First-principles data

Cl2OZn2 [#164]
functional: r2SCAN+D3(BJ)
V/N: 16 Å3/atom

H6Li2MgZn [#146]
functional: r²SCAN
V/N: 9 Å3/atom

WAl2 [Cmcm], at 1.5 GPa
functional: HSE06
V/N: 15 Å3/atom

MgZn3Te4 [R3m]
functional: r²SCAN
V/N: 30 Å3/atom